With MACE-MPA-0 (machine-learned potential), we obtain for Ca$_{3}$MgHg$_{4}$As$_{4}$ (space group P1, #1) a Θ$_{D}$ (elastic) of 150.3 K.

Calculations on Pd$_{7}$AuAl$_{8}$ (space group Cm, #8) with PET-OMat-S (machine-learned potential) yield a Θ$_{D}$ (elastic) of 283.4 K.